Computed values

nickel oxide NiO [P63/mmc, #194]; r2SCAN+U; bulk elastic modulus: 209 GPa [measured: NiO (bunsenite, Fm-3m): bulk modulus 205 GPa (single crystal, 298 K, adiabatic)]
KCaAu2As2 [P-3m1]; r2SCAN meta-GGA; bulk elastic modulus: 50 GPa
Ba5Cr2O7 [Immm]; r2SCAN meta-GGA; bulk elastic modulus: 90 GPa
Ru3IrTe8 [Pnma]; r2SCAN meta-GGA; bulk elastic modulus: 108 GPa
Zr2Ti5Al13 [P4/mmm]; r2SCAN meta-GGA; bulk elastic modulus: 111 GPa
HoGaPO [P63/mmc, #194]; r2SCAN meta-GGA; bulk elastic modulus: 107 GPa
cobalt manganese molybdenum nitride CoMn3MoN5 [Pnma, #62]; r2SCAN meta-GGA; bulk elastic modulus: 224 GPa
indium gallium nitride In2GaN3 [Pna21, #33]; r2SCAN meta-GGA; bulk elastic modulus: 156 GPa